First-principles data

| Crystal | Symmetry | Functional | Result |
|---|---|---|---|
| monoclinic HfTiRh₂Bi₂ | Pm | r2SCAN | closest Rh–Bi contact distance 2.69 Å; closest Ti–Rh contact distance 2.69 Å; closest Hf–Rh contact distance 2.73 Å |
| hexagonal Ba₃FeN₃ | P6₃/m | r2SCAN | nitrogen electric field gradient (V_zz) -1.06 ×10²¹ V/m²; N quadrupolar asymmetry parameter η_Q 0.25; absolute value of the nuclear quadrupole coupling constant of nitrogen 0.525 MHz; maximum nitrogen nuclear quadrupole resonance (NQR) frequency 0.426 MHz |